{"formula": "α-cristobalite SiO2(101) with 4.9 single silanols per nm² after addition of 4.9 HCl per nm²", "case": "recoil ejection of HCl from the surface, E_recoil = 0.6858 eV applied to HCl as a whole along the outward surface normal, no covalent bond to the surface, H 0.34 Å below the topmost atom, 1.63 nm² surface cell, 0 K, one trajectory", "xc": "r²SCAN molecular dynamics", "magnetization integrated over the atomic spheres of the HCl at 28.3 fs [Bohr magnetons]": 0.00, "magnetization integrated over the atomic spheres of the HCl at 56.8 fs [Bohr magnetons]": 0.00, "magnetization integrated over the atomic spheres of the HCl at 89.8 fs [Bohr magnetons]": 0.00, "magnetization integrated over the atomic spheres of the HCl at 128.8 fs [Bohr magnetons]": 0.00, "magnetization integrated over the atomic spheres of the HCl at 170.8 fs [Bohr magnetons]": 0.00, "magnetization integrated over the atomic spheres of the HCl at 220.3 fs [Bohr magnetons]": 0.00}